## WC (P-6m2), dissolved Li, rich limits from the elemental reference phases or the onset of spontaneous vacancy formation, neglecting secondary compound phases
PBEsol on r²SCAN geometries results
remark: the same calculation in r2SCAN missed its lab check
Q (V_W mechanism, equilibrium, W-rich, from the most stable site): 11.17 eV
equilibrium activation energy Q for diffusion via W vacancies in the C-rich limit, measured from its lowest-energy site: 10.19 eV